Computed values

ScZr2Ga (P4/mmm) by r2SCAN meta-GGA -> main component V_zz of the EFG tensor at Sc -0.68 ×10²¹ V/m², asymmetry parameter η of the Sc EFG tensor 0.00, magnitude of the Sc quadrupole coupling constant 3.60 MHz, highest Sc NQR frequency 0.771 MHz, main component V_zz of the EFG tensor at Zr -2.26 ×10²¹ V/m², asymmetry parameter η of the Zr EFG tensor 0.51